Calculated properties

crystal  space group  method  ρλ along the worst axis [×10⁻¹⁶ Ω m²]
LaPd4Ga2Al  R-3m, rhombohedral  r²SCAN  23.9